First-principles data

formula	space group	method	remark	mixing energy relative to Hf2PdSi2 and Ta2PdSi2 in the Immm structure [meV atom⁻¹]
monoclinic Hf1 Pd1 Si2 Ta1	Cm, no. 8	rSCAN	doubtful: it includes the strain energy of another functional's geometry	-17.73